When hexagonal TaNb5N6 [P-6m2] is calculated with PBEsol, the elastic stiffness coefficient c33 is 671.3 GPa, the elastic stiffness coefficient c44 is 215.5 GPa, the Poisson's ratio (Voigt–Reuss–Hill average) is 0.240, the polycrystalline longitudinal elastic wave velocity vl is 8.106 km/s, the S-wave velocity of the polycrystalline material is 4.740 km/s and the θD from elastic constants is 716.1 K. When orthorhombic Ca2PtO4 [Cmmm] is calculated with r2SCAN, the minimum optical phonon frequency ω_min at the Γ point (imaginary modes negative) is 120.4 cm^-1. When monoclinic Sn3Zn2SeSTe3 [Cm] (cell parameters taken from Pb3Zn2SeSTe3) is calculated with HSE06, the computed smallest direct gap is 1.303 eV. When KAuS3 [C2/c] is calculated with PBEsol, the computed smallest direct gap is 1.826 eV.